Simulation summary

Formula & Space group & System & Theory & Calculated band gap [eV] & experiment \\
\hline
hexagonal HfZr$_{2}$ & P6/mmm & -1.5% equibiaxial strain in (0001), other strain components zero & rev-vdW-DF2 & 0.00 & unstrained HfZr2 (phase not stated): band gap 0 eV (a metal, no gap) \\
trigonal AlMg$_{6}$Pd$_{2}$ & P-3m1 & - & HSE06 & 0.00 & - \\
rhombohedral CaIn$_{2}$O$_{6}$Sn & R3 & (10-10) plane strained biaxially by +1.5% & HSE06 & 3.22 & - \\
orthorhombic Ag$_{2}$S$_{3}$ & Fdd2 & - & rev-vdW-DF2 & 0.85 & - \\
triclinic AlCdGaNa$_{2}$O$_{8}$Zn$_{3}$ & P1 & - & DD-r2SCANH & 4.59 & - \\
triclinic BrCl$_{3}$I$_{8}$ & P1 & (100) plane strained biaxially by -1.5% & HSE06+D3(BJ) & 2.34 & - \\
tetragonal Ag$_{2}$BeSe$_{4}$Sn & I-4 & - & HSE06 & 1.44 & - \\
Ag2Se3Mo3O16 & C2 & - & LDA & 2.14 & - \\
wurtzite beryllium monosulfide & P6$_{3}$mc & pressurized to 4.5 GPa & HSE06 & 4.51 & BeS (F-43m) at ambient pressure: band gap 5.5 eV \\
monoclinic In$_{2}$Na$_{2}$OSe$_{3}$ & C2 & in the unit cell of Na$_{2}$Ga$_{2}$OSe$_{3}$ & HSE06 & 2.34 & - \\
tetragonal Hg$_{5}$S$_{2}$Se$_{3}$ & I-4m2 & - & r2SCAN & 0.00 & - \\
tetragonal AlInP$_{2}$ & P-4m2 & - & HSE06 & 2.29 & Al0.5In0.5P (alloy, F-43m): smallest direct gap 2.61 eV (film, 6e+17 carriers per cm³, p-type cladding layer in laser structure, photoreflectance) \\
monoclinic AlLu$_{2}$Pt$_{2}$ & C2/m & - & HSE06 & 0.00 & - \\
tetragonal CsRbS & P4$_{2}$/mmc & - & evGW0@r2SCAN & 3.48 & - \\
tetragonal BaCdIn$_{3}$ & I-4m2 & under uniaxial strain of -2% in the [100] direction & HISS & 0.00 & - \\
LaTaO4 & I41/amd & on the lattice of LaVO4 & HSE06 & 6.45 & - \\